Simulation summary

1. perovskite VCdO₃(111) slab: r²SCAN E_surf 0.89 J/m2
2. Mg2TeO5 (C2/c), (100) surface: r²SCAN E_surf 1.10 J/m2